Calculated properties

| Compound | Symmetry | Case | Theory | Remark | Result |
|---|---|---|---|---|---|
| CaMgAu2 | P4/mmm | +2.4% shear strain between [100] and [001] | vdW-DF | - | density of states within about 0.2 eV of the Fermi level 0.410 states/eV per atom; mean Fermi velocity 8.129 10⁵ m/s; energy relative to the unstrained cell 1.069 meV/atom; shear stress 0.683 GPa |
| beryllium gallium aluminum telluride BeGaAlTe₄ | No. 82 | +1.6% biaxial strain in the (001) plane | PBEsol | - | volume 28.5 Å³ per atom |
| Zr3S4Te2 | P-3m1 | +0.5% biaxial strain in the (0001) plane | rVV10 | - | density of states within about 0.2 eV of the Fermi level 0.273 states/eV per atom; energy relative to the unstrained cell 0.392 meV/atom; mean in-plane stress, positive in tension 0.588 GPa |
| sodium gold chloride Na₂AuCl | No. 225 | - | HSE06 | - | formation energy -0.84 eV per atom |
| aluminum indium tin oxide Al₂In₂SnO₈ | No. 12 | - | LDA | doubtful: it includes the strain energy of another functional's geometry | formation energy -2.51 eV per atom |
| niobium cadmium chloride Nb₂CdCl₆ | No. 12 | - | rVV10 | without LO-TO splitting | highest zone-center phonon frequency 335 cm⁻¹ |
| Sn₂Pt₂S₄TeSe₃ | No. 8 | - | r²SCAN+D3(BJ) | - | volume 23.4 Å³ per atom |
| potassium (K) | No. 229 | -1% biaxial strain in the (001) plane | AM05 | - | density of states within about 0.2 eV of the Fermi level 0.753 states/eV per atom; mean Fermi velocity 8.252 10⁵ m/s; energy relative to the unstrained cell 0.172 meV/atom; mean in-plane stress, positive in tension -0.029 GPa |